[PBE] alpha-quartz SiO2 (P3_221) (remark: doubtful: it includes the strain energy of another functional's geometry): energy relative to the I4/mmm structure = -46.30 meV/atom